compound	symmetry	functional	lowest optical phonon at the zone centre (negative if imaginary) [cm⁻¹]	electron-phonon coupling constant λ	electrons' mean free path at 300 K [nm]
YB	Cmcm	DFT-PBEsol	137.6	0.393	6.036